DFT results

formula  symmetry  theory  remark  result
IrSn  Pm-3m, no. 221  DFT (r2SCAN)  -  theoretical density 14.84 g cm⁻³; mean nearest-neighbor separation 2.827 Å; unit-cell edge length a 3.264 Å; minimum distance from Ir to any other atom 2.827 Å
C<sub>12</sub>Cl<sub>8</sub>N<sub>4</sub>S<sub>2</sub>  C2/m, no. 12  DFT (LDA)  doubtful: it includes the strain energy of another functional's geometry  E<sub>form</sub> 0.2 eV/atom